Na2Nb2TeS3 (P3m1) by HSE06 -> computed bandgap 0.9 eV
NaCo(CO3)2 (R-3c) by HSE06 -> computed bandgap 4.2 eV
Ag2ZrBr6 (C2/m) by DD-r2SCANH with spin-orbit coupling -> computed bandgap 4.0 eV
NbMoO5Br (Cm) by HSE06 -> computed bandgap 2.3 eV